DFT results

* lithium tin lead chloride (Li₂SnPb₃Cl₁₀) (space group No. 1): MACE-MPA-0 (machine-learned potential) (remark: doubtful: it relaxed to a cell whose proportions differ from the given one's by over 8%) S-wave velocity of the polycrystalline material 1.163 km/s, elastic-constant Debye temperature TD 124.2 K